Calculated properties

| Compound | System | Method | Al-Ru bond length (min) [angstrom] | Al-Ru bond length (max) [angstrom] | Smallest bonded Al–Al distance [angstrom] | Largest bond length d(Al–Al) [angstrom] | Al–O bond length to the adsorbate [angstrom] |
|---|---|---|---|---|---|---|---|
| bare RuAl (110) substrate | surface Al atom (bonded to 6 Ru and 3 Al, and to O of the adsorbate; level with the adsorbate-free surface's top heavy atom) beside adsorbed atomic O, θ = 1.00 nm⁻² | r²SCAN+rVV10 | 2.49 | 2.76 | 2.86 | 2.98 | 1.79 |